formula; space group; system; functional; remark; result
InNbS2; P-6m2; r2SCAN structure; r2SCAN + spin-orbit coupling; -; "product ρλ of resistivity and mean free path (constant mean free path, along a) 22.2 ×10⁻¹⁶ Ω m²; product ρλ of resistivity and mean free path (constant mean free path, along c) 38.2 ×10⁻¹⁶ Ω m²; product ρλ of resistivity and mean free path (constant mean free path, from the conductivity's mean over directions) 25.8 ×10⁻¹⁶ Ω m²"
CsCl-type ScRh; -; r2SCAN structure; PBEsol; -; product ρλ of resistivity and mean free path (constant mean free path) 16.4 ×10⁻¹⁶ Ω m²
AgTe3; Im-3m; r2SCAN structure; PBEsol; "without dispersion, so weakly bound layers or chains may lie too far apart; the lattice has imaginary phonons at 295 K in one or more functionals"; product ρλ of resistivity and mean free path (constant mean free path) 11.6 ×10⁻¹⁶ Ω m²
HfPdGe; P2_1/m; r2SCAN structure, axes b < a < c; LAK; -; product ρλ of resistivity and mean free path (constant mean free path, from the conductivity's mean over directions) 53.5 ×10⁻¹⁶ Ω m²